Calculations on CaBi(101̄0) surface (P6₃/mmc) (12.6 Å slab) with hybrid DFT (HSE06) (remark: doubtful: it includes the strain energy of another functional's geometry) yield a surface energy of 0.47 J/m². With DFT-PBEsol, we obtain for HfTaC2 (P4/nmm) a formation energy of -0.85 eV per atom.